Computed values

DFT-r2SCAN run on Ru (P63/mmc, No. 194), ordered alloy with Rh substituting for 1 of 16 Ru atoms, P-6m2 Ru15Rh cell, zero net charge, [0001] tensile loading, transverse and shear stresses relaxed finished: true tensile stress (at 1% tensile strain) = 5.69 GPa, true tensile stress (at 2.5% tensile strain) = 13.7 GPa, true tensile stress (at 5% tensile strain) = 25.7 GPa, true tensile stress (at 7.5% tensile strain) = 35.7 GPa, true tensile stress (at 8.8% tensile strain) = 39.5 GPa, true tensile stress (at 10% tensile strain) = 40.7 GPa